{"compound": "amorphous InGaZnO₄", "system": "O atom (neighbours Zn at 1.94 Å (which has 4 O), Zn at 2.00 Å (5 O), Zn at 2.03 Å (5 O), In at 2.29 Å (6 O); 3.51 Å from the defect) at an O vacancy holding one H (charge -1; as H on metal; the missing O was bonded to 1 In, 1 Ga and 1 Zn; nearest metals Ga at 1.8 Å, Zn at 2.1 Å, In at 2.6 Å, Zn at 2.7 Å and Zn at 3.3 Å)", "method": "r2SCAN ΔSCF", "remark": "not checked against measurements; a learned potential made the glass; it may ionize in a larger cell; metals trap two of the electrons, and in HSE06 such forms are almost never as stable as charge +1; includes a lasting rearrangement of the glass; without the cell's charged background, about 0.2 eV higher per unit of positive charge", "core-level O 1s binding-energy shift (relative to its element's mean in the defect-free film) [eV]": -1.25}